DFT-PBEsol predicts that GaAgCaSb2 [P3m1] has an E_form of -0.34 eV atom⁻¹.
PET-OMat-S (machine-learned potential) gives ordered Ge1.5Si1.5N4 [P-6] an E_form of -0.62 eV atom⁻¹.